Simulation summary

Mn2Rb3Br4Cl3 [Immm] was studied in r2SCAN+U+rVV10 shifted to the HSE06 gap, where its refractive index at 589 nm (along a) equals 1.77, its refractive index at 589 nm (along b) equals 1.81 and its refractive index at 589 nm (along c) equals 1.79. Al3K4Si3O12 [P-43n] was studied in r2SCAN, where its shear modulus equals 35.0 GPa, its Young's modulus equals 86.5 GPa, its Poisson ratio equals 0.24, its density equals 2.14 g/cm³, its hydrostatic bulk modulus equals 54.5 GPa and its universal anisotropy index equals 0.16. ZnCo3Sc4 [P4/mmm] was studied in r2SCAN, where its shear modulus equals 56.9 GPa, its Young's modulus equals 140 GPa, its Poisson ratio equals 0.23, its density equals 5.33 g/cm³, its hydrostatic bulk modulus equals 86.4 GPa and its universal anisotropy index equals 0.05. Au5AgBa6 [Immm] was studied in r2SCAN, where its volume equals 32.0 Å³/atom.